- InAl$_{5}$ in P4/mmm: PET-OMAD-S (machine-learned potential) formation energy from the elements 0.07 eV/atom
- Sn$_{5}$PbC$_{4}$Ge$_{2}$ in P1: LDA atomic volume 18.9 Å^3/atom
- PbSn$_{4}$SeTe$_{4}$ in I4mm, +1% (100) biaxial strain: r²SCANh atomic volume 32.7 Å^3/atom
- LaScTa2O8 in C2, no. 5: HSE06 calculated band gap 5.32 eV
- Mg$_{2}$Cu$_{3}$Ge in R$\bar{3}$m: PET-OMat-S (machine-learned potential) formation energy from the elements -0.18 eV/atom
- La$_{4}$Co$_{3}$IrGe$_{4}$ in I$\bar{4}$2m: HSE06 (remark: doubtful) formation energy from the elements -0.78 eV/atom
- IrRh$_{3}$ in Pm$\bar{3}$m: vdW-DF3-opt1 formation energy from the elements -0.01 eV/atom
- TiRhAg in C2/c: PET-OMat-S (machine-learned potential) bulk modulus 153 GPa